Simulation summary

Q: What does hybrid DFT (HSE06) give for a Si vacancy with added H near the interface of amorphous SiO2 on amorphous InGaZnO4 (1.8 Å into the amorphous SiO2 from interface 1) (remark: one site in one model)?
A: The net spin moment (charge state -1) is 0.00 μB, the length of the H atom's shortest bond, to O (charge state -1) is 0.985 Å and the intrinsic atomic orbital (IAO) charge of the H atom (charge state -1) is 0.40 e.